Simulation summary

Q: What does one-shot HSE06 on r²SCAN+rVV10 orbitals and geometries give for a free-standing (110) film of 6 cation layers cut from tetragonal (P42/nmc) ZrO2 (indexed on a 3.6 × 3.6 × 5.2 Å cell, at +3% biaxial strain, bare, held to its symmetry) (remark: not checked against measurements)?
A: The energy of the equally strained crystal that it was cut from relative to the bulk monoclinic (P21/c) phase without strain is 172.8 meV per cation.

Task: estimate the LDA on r²SCAN+rVV10 geometries result for a free-standing (110) film of 6 cation layers cut from tetragonal (P42/nmc) Hf0.5Zr0.5O2 (indexed on a 3.6 × 3.6 × 5.2 Å cell, Hf and Zr in alternate planes, at -3% biaxial strain, bare) (remark: not checked against measurements).
Answer: energy of the equally strained crystal that it was cut from relative to the bulk monoclinic (P21/c) phase without strain 109.5 meV per cation